Simulation summary

compound	case	functional	remark	in-plane stress along the 3.27 Å cell edge in the bulk crystal at the same strain (tensile positive) [GPa]	bulk stress σyy at the same strain (y in-plane and perpendicular to the 3.27 Å cell edge, tension positive) [GPa]	absolute value of the bulk shear stress τxy at the film's strain (x along the 3.27 Å lattice vector, z along the film normal) [GPa]	surface stress along the 3.27 Å cell edge (tensile positive) [N/m]	surface stress component perpendicular to the 3.27 Å axis (positive in tension) [N/m]	abs. shear surface stress (along the 3.27 Å cell axis) [N/m]
isolated slab of 6 cation layers cleaved from bulk rutile SnO₂ (P42/mnm) along the (100) plane	+2% in-plane biaxial strain, unpassivated	r2SCAN+rVV10	not checked against measurements	7.42	3.62	0.01	4.70	-1.02	0.00